First-principles data

According to DFT-PBEsol, ordered Hf0.75Zr0.25O2 in I-42m, tetragonal has an average volume per atom of 11.0 Å³/atom.